Simulation summary

Compound & Space group & Method & Density [g/cm³] & States at Fermi level [per eV per atom] \\
\hline
Fe$_{2}$Co$_{4}$NiGa$_{3}$ & R$\bar{3}$m & GGA-PBEsol & 9.03 & 0.33 \\